{"compound": "CuSbOS", "space_group": "R3m", "system": "at 4 GPa", "method": "SevenNet-0 (machine-learned potential)", "volume [Å³/atom]": 17}